At the r2SCANh level, PbSnO3 (R3m) shows a magnetization M of 0.00 Bohr magnetons per atom. According to DFT-r2SCAN, CaMnC (calcium manganese carbide) (P4₂/mmc) has a magnetization M of 0.00 Bohr magnetons per atom. According to DFT-PBE, intermetallic Cs₂ZrBi₂ (Ibam) has a magnetization M of 0.00 Bohr magnetons per atom. According to DFT-r2SCAN, LiAlB₄ (lithium aluminum boride) (P6/mmm) has a magnetization M of 0.00 Bohr magnetons per atom. According to rev-vdW-DF2, S2N2 (P21/c) has a magnetization M of 0.00 Bohr magnetons per atom. At the DFT-r2SCAN level, HfCo2P2 (Pnma) shows a magnetization M of 0.31 Bohr magnetons per atom. At the DFT-r2SCAN level, Sr₂Ru₃RhSi₄ (strontium ruthenium rhodium silicide) (C222) shows a magnetization M of 0.00 Bohr magnetons per atom. At the r2SCAN+U level, NaPt₂CrO₆ (sodium platinum chromium oxide) (P6₃/mcm) (remark: the magnetic order is undecided) shows a magnetization M of 0.30 Bohr magnetons per atom. According to DFT-r2SCAN, intermetallic Cs₂CdTl₇ (P4₂/mcm) has a magnetization M of 0.00 Bohr magnetons per atom. At the DFT-PBE level, intermetallic Y₃Pt₄Ga₄ (Immm) shows a magnetization M of 0.00 Bohr magnetons per atom. According to r2SCAN+rVV10, As₂MnS₄ (C2/c) has a magnetization M of 0.00 Bohr magnetons per atom. According to r2SCAN+rVV10, K₂SnBr₆ (potassium tin bromide) (Pc) has a magnetization M of 0.00 Bohr magnetons per atom.